Computed values

uncovered (0001) face of ruthenium, surface Ru atom (bonded to 9 Ru, and to Ge of the adsorbate; level with the adsorbate-free surface's top heavy atom; one of 3 alike) beside reacted GeCl4 (split into ClGe (on Ru) and 3 × Cl (on Ru)), coverage = 0.99/nm2 by RPBE ΔSCF on r²SCAN+rVV10 geometries (remark: its lab check passed, but had no case like this; other products may be lower) -> Ru 3d5/2 XPS peak position on a Fermi-referenced binding-energy scale calibrated with one measured line 279.57 eV, Ru 3d5/2 CLS relative to the substrate component -0.42 eV
bare RuAl(110), surface Ru atom (bonded to H, 6 Al and 4 Ru, and to P of the adsorbate; 0.1 Å above the adsorbate-free surface's top heavy atom; one of 2 alike) beside reacted PH3 (split into HP (on Ru) and 2 × H (on Ru)), coverage 1.00 per nm² by PBEsol ΔSCF on r²SCAN+rVV10 geometries (remark: its lab check passed, but had no case like this; its calibration, in a metal, may not carry over; other products may be lower) -> Ru 3d5/2 XPS peak position on a Fermi-referenced binding-energy scale calibrated with one measured line 279.17 eV